DFT results

TiO2-B, +0.75% uniaxial strain along [010]
functional: GGA-PBEsol
longest distance from Ti to its first shell of neighbours: 2.116 Å
mean transverse strain: -0.228 %

In5Cu6Ag (P3m1), at 4 GPa
functional: r²SCAN
theoretical band gap: 0.00 eV

Cd2SSe (P3m1), +1.5% biaxial strain in the (11-20) plane
functional: GGA-PBEsol
strain normal to the (11-20) plane: -1.621 %

FeAuOS (Cmme)
functional: SevenNet-0 (machine-learned potential)
highest zone-centre vibration of the computed cell: 291.4 cm⁻¹

ScPb2SbO6 (P4/mmm)
functional: MACE-MPA-0 (machine-learned potential)
remark: without LO-TO splitting
top optical phonon: 735 cm-1

CuCs3O (P6_3/mmc), -1% uniaxial strain along [1-100]
functional: GGA-PBEsol
volume: 36.4 Å³/atom

tetragonal K2TeBr6
functional: GGA-PBE
energy of formation: -1.12 eV/atom

Ge2SSe (P2_1/c)
functional: DFT-LDA
energy of formation: -0.28 eV/atom

SiGe15 (P3m1), +2% biaxial strain in the (0001) plane, other dimensions held
functional: Tersoff (force field)
energy relative to the unstrained cell: 10.60 meV/atom
mean in-plane stress, positive in tension: 3.616 GPa

SnSi5C6 (P3m1), -3% uniaxial strain along [1-100], other dimensions held
functional: GGA-PBEsol
remark: doubtful: the gap is so narrow that the bands may be crossed or inverted
theoretical band gap: 0.11 eV

Ga2TeSe (P-6m2)
functional: PBE+D3(BJ)
remark: without LO-TO splitting
top optical phonon: 293 cm-1

CdSn4S5 (I4/mmm)
functional: SevenNet-l3i5 (machine-learned potential)
lowest optical phonon at the zone centre (negative if imaginary): -95.24 cm⁻¹